When Ag2ZnAl intermetallic (P2/m, monoclinic) is calculated with r²SCAN, the ρλ figure of merit along the worst transport axis is 10.7 ×10⁻¹⁶ Ω m².